DFT results

Co1 Ga2 (P2<sub>1</sub>/m), Al at the Ga position (11-fold site), 1 in every 24 substituted / hybrid DFT (HSE06) / DOS within ~0.4 eV of E<sub>F</sub> 0.223 states/eV per atom
O6 Ru1 Ti2 V1 (R3) / N12 / DOS within ~0.4 eV of E<sub>F</sub> 0.646 states/eV per atom / spin polarisation of the electronic states near the Fermi level 54.31 % / maximum local spin moment 1.979 μB